(010)-oriented MnP-type nickel monogermanide surface, 6.9 Å film / WC (remark: doubtful: it includes the strain energy of another functional's geometry) / surface energy 1.69 J/m2